Computed values

BaNi2Cu3 (Cmcm), O_i[0] center, simulation box of 24 atoms
functional: HISS
electronic density of states near the Fermi level (within about 0.4 eV): 0.316 states/eV per atom

SrAuZnSi2 (I-4m2), (100) slab, 6.4 Å thick
functional: r2SCAN+SOC
electronic density of states near the Fermi level (within about 0.2 eV): 0.386 states/eV per atom

V3GaO8 (Cm), Ti_V center (site 1 of 3), 16.7% Ti-doped
functional: GGA-PBEsol
total magnetic moment per cell: 3 μB
largest local magnetic moment (spin contribution): 0.677 μB

Fe5Co3 (P4/mmm), V_Co[0] center (site 1 of 2), 32-atom cell, Fe-rich growth conditions
functional: PET-OMat-S (machine-learned potential)
energy of formation: 1.64 eV

Sr3Au4Al2 (C2/m)
functional: r²SCAN
a-axis lattice constant: 11.66 Å
lattice constant b: 4.598 Å
unit cell dimension c: 9.044 Å
calculated density: 8.163 g/cm3
mean nearest-neighbor separation: 2.792 Å
conventional unit cell angle β: 112.1 degrees

Li3SbO4 (P2/c), (010) slab, 12.2 Å thick
functional: LDA
calculated energy gap: 1.53 eV

VMo (Fd-3m), (311) surface, 11.0 Å film
functional: GGA-PBEsol
E_surf: 3.44 J/m2

Mg4CuIn (C2/c), (010) slab, 12.4 Å thick
functional: HSE06
WF: 3.78 eV

Y3AgAl3Ge2 (P-62m)
functional: r²SCAN
a-axis lattice constant: 7.033 Å
unit cell dimension c: 4.278 Å
calculated density: 5.444 g/cm3
mean nearest-neighbor separation: 2.788 Å
closest atom–atom distance: 2.715 Å

Al5P2Sb3 (R3m), neutral Sb vacancy (site 1 of 3), 70-atom cell, from the pure elements
functional: HSE06
remark: doubtful: it includes the strain energy of another functional's geometry
energy of formation: 3.29 eV

Mg2IrZn2 (C2/c), (110) slab, 8.5 Å thick
functional: WC
calculated energy gap: 0.00 eV

Ni4CuIn (F-43m), N_i[0] center, simulation box of 24 atoms
functional: HSE06
remark: not the ground state; doubtful
electronic density of states near the Fermi level (within about 0.4 eV): 0.557 states/eV per atom

Nb2RuPd5 (Pbam), Ru_Nb[0] center, simulation box of 32 atoms
functional: r²SCAN
electronic density of states near the Fermi level (within about 0.4 eV): 0.628 states/eV per atom

B2 IrAl, Ga_Ir center, 1 out of 16
functional: AM05
remark: doubtful: it includes the strain energy of another functional's geometry
substitutional energy: 2.50 eV

Ba2CaWO6 (C2/m), (010) slab, 8.8 Å thick
functional: SG4
VBM depth below vacuum: 5.13 eV

corundum-type V2O3 (R-3c)
functional: vdW-DF2
electronic density of states near the Fermi level (within about 0.4 eV): 0.717 states/eV per atom
spin polarization ratio near the Fermi energy: 83.14 %
largest local magnetic moment (spin contribution): 1.881 μB
expt.: ordered moment 1.2 μB (for V)